crystal; symmetry; system; functional; result
orthorhombic AgCuIr4; Amm2; -; PET-OMat-S (machine-learned potential); "shear modulus (VRH average) 91.61 GPa; Hill Young's modulus EH 243.1 GPa; Voigt-Reuss-Hill Poisson ratio ν_VRH 0.327; speed of sound (longitudinal, polycrystalline) 4.474 km s⁻¹; polycrystalline transverse sound velocity 2.270 km s⁻¹; Debye temperature from elastic wave velocities 309.7 K"
trigonal Mo4Nb3Ru2; P-3m1; -; DFT-PBEsol; "shear modulus (VRH average) 98.93 GPa; Hill Young's modulus EH 262.7 GPa; C12 179.4 GPa; C13 199.3 GPa; C33 380.9 GPa; C44 108.1 GPa"
trigonal Co5NiPd4; P3m1; -; PET-OMat-S (machine-learned potential); "shear modulus (VRH average) 71.14 GPa; Hill Young's modulus EH 188.2 GPa; C11 285.5 GPa; C12 138.6 GPa; C13 110.3 GPa; C33 302.3 GPa"
RbScHf2O6; P4/mmm; -; MACE-MPA-0 (machine-learned potential); "shear modulus (VRH average) 71.47 GPa; Hill Young's modulus EH 181.6 GPa; C11 281.9 GPa; C12 62.01 GPa; C13 46.80 GPa; C33 313.2 GPa"
trigonal Al3Ge2NbO14Sr3; P321; -; MACE-MPA-0 (machine-learned potential); "shear modulus (VRH average) 44.96 GPa; Hill Young's modulus EH 115.9 GPa; C11 135.0 GPa; C12 58.89 GPa; C13 65.50 GPa; C33 185.8 GPa"
monoclinic Cd3SeTe2; C2; fixed Hg3SeTe2 cell; PET-OMAD-S (machine-learned potential); "shear modulus (VRH average) 17.85 GPa; Hill Young's modulus EH 47.74 GPa; Voigt-Reuss-Hill Poisson ratio ν_VRH 0.338; speed of sound (longitudinal, polycrystalline) 3.338 km s⁻¹; polycrystalline transverse sound velocity 1.653 km s⁻¹; Debye temperature from elastic wave velocities 180.9 K"
B2AsSb; R3m; -; DFT-r2SCAN; "shear modulus (VRH average) 107.0 GPa; Hill Young's modulus EH 246.6 GPa; C11 267.7 GPa; C12 46.81 GPa; C13 35.29 GPa"
monoclinic Ge3La4Se3Y2; Cm; -; PET-OMAD-S (machine-learned potential); "shear modulus (VRH average) 22.07 GPa; Hill Young's modulus EH 58.97 GPa; relative energy vs. C2/m ordering -2.099 meV per atom; Voigt-Reuss-Hill Poisson ratio ν_VRH 0.336; speed of sound (longitudinal, polycrystalline) 3.860 km s⁻¹; polycrystalline transverse sound velocity 1.918 km s⁻¹"
tetragonal Ac2MgO4; I4/mmm; -; SevenNet-0 (machine-learned potential); "shear modulus (VRH average) 58.71 GPa; Hill Young's modulus EH 152.3 GPa; C11 190.0 GPa; C12 53.83 GPa; C13 107.5 GPa; C33 245.7 GPa"
tetragonal CdLi2S4Si; I-42m; -; DFT-PBEsol; "shear modulus (VRH average) 18.59 GPa; Hill Young's modulus EH 49.12 GPa; C11 69.30 GPa; C12 46.30 GPa; C13 34.44 GPa"
Cu2ZnZrSe3Te; Cm; -; SevenNet-l3i5 (machine-learned potential); "shear modulus (VRH average) 14.54 GPa; Hill Young's modulus EH 39.33 GPa; Voigt-Reuss-Hill Poisson ratio ν_VRH 0.352; speed of sound (longitudinal, polycrystalline) 3.346 km s⁻¹; polycrystalline transverse sound velocity 1.599 km s⁻¹; Debye temperature from elastic wave velocities 186.5 K"
SrAuP; I-4m2; -; HISS; "shear modulus (VRH average) 35.50 GPa; Hill Young's modulus EH 91.56 GPa; C11 133.7 GPa; C12 31.97 GPa; C13 42.27 GPa; C33 156.2 GPa"
tetragonal Co2GeSi2V; P4/mmm; -; MACE-MPA-0 (machine-learned potential); "shear modulus (VRH average) 48.19 GPa; Hill Young's modulus EH 134.4 GPa; C11 313.6 GPa; C12 183.6 GPa; C13 180.0 GPa; C33 229.6 GPa"
cubic NaO12Pb4Ta3; Im-3m; -; MACE-MPA-0 (machine-learned potential); "shear modulus (VRH average) 64.33 GPa; Hill Young's modulus EH 166.5 GPa; C11 236.7 GPa; C12 83.91 GPa; C44 57.34 GPa; Voigt-Reuss-Hill Poisson ratio ν_VRH 0.294"
monoclinic Au2Ni; C2/m; -; MACE-MPA-0 (machine-learned potential); "shear modulus (VRH average) 34.29 GPa; Hill Young's modulus EH 95.30 GPa; Voigt-Reuss-Hill Poisson ratio ν_VRH 0.390; speed of sound (longitudinal, polycrystalline) 3.449 km s⁻¹; polycrystalline transverse sound velocity 1.466 km s⁻¹; Debye temperature from elastic wave velocities 197.0 K"
KCdN3O6; R3; -; DFT-PBEsol; "shear modulus (VRH average) 10.67 GPa; Hill Young's modulus EH 28.80 GPa; C11 46.10 GPa; C12 25.23 GPa; C13 26.83 GPa"